compound  symmetry  system  functional  remark  result  measured
Sc₆Sb₂As₃Te  C2/m  point defect V_Sb⁰, 36-atom cell, from the pure elements  PET-OMat-S (machine-learned potential)  -  formation energy 2.5 eV  -
Zr4CSb2As  -  (11-20) film, about 7 Å thick  DFT-r2SCAN  -  calculated band gap 0.0 eV  -
FeAsO₄  P1̄  point defect Mn_Fe, 1 in 10  r2SCAN+rVV10  -  net spin moment of the cell 1 μB; largest spin moment on one atom 3.952 μB  -
NbSnS₂Se₂  C2/m  -  DFT-HSE06  -  calculated band gap 0.0 eV  -
SrCu₂Sn intermetallic  P6₃/mmc  -  DFT-PBEsol  -  volume 22 Å³ per atom  -
VMn3Se6  R3  -  optPBE-vdW  not the ground state  density of states within about 0.4 eV of the Fermi level 0.865 states/eV per atom; spin polarisation near the Fermi level -3.74 %; largest spin moment on one atom 2.866 μB  -
KO3I  P21/m  -  DFT-PBEsol  -  mean electronic relative permittivity 3.277; long-wavelength refractive index (mean over directions) 1.810  KO3I (monoclinic): refractive index = 1.832 (single crystal, at 589 nm, greatest principal value)
Zr₄IrPt intermetallic  P4/mcc  point defect Ptᵢ⁰, 24-atom cell  DFT-PBEsol  doubtful: the average over energy may be far from the value at the Fermi level itself, and can even change the other way  density of states within about 0.4 eV of the Fermi level 1.017 states/eV per atom  -
HfPd₅Al intermetallic  P4/mmm  point defect Au_Pd (12-fold site), 1 in 20  mBEEF  doubtful: it includes the strain energy of another functional's geometry  substitution energy 0.2 eV  -
indium gallium aluminum nitride (In₂Ga₂Al₃N₇)  Cm  point defect Ge_Al (site 3 of 3), 1 in 6  DFT-PBEsol  -  substitution energy 3.4 eV  -
Y₅Rh₂Pd intermetallic  Fmmm  point defect Rhᵢ⁰, 32-atom cell  DFT-r2SCAN  -  largest shift of a host atom 0.694 Å  -
Li₂Ba₂PSb  P6̄m2  -  DFT-PBEsol  -  volume 28 Å³ per atom  -